Computed values

Au2 B2 La1 (space group I4/mmm), lattice parameters set to LaCo2B2 values by optB88-vdW -> electronic density of states near the Fermi level (within about 0.2 eV) 0.453 states/eV per atom
CsCl-type CaCd by GGA-PBEsol -> bulk resistivity at room temperature 11.0 μΩ·cm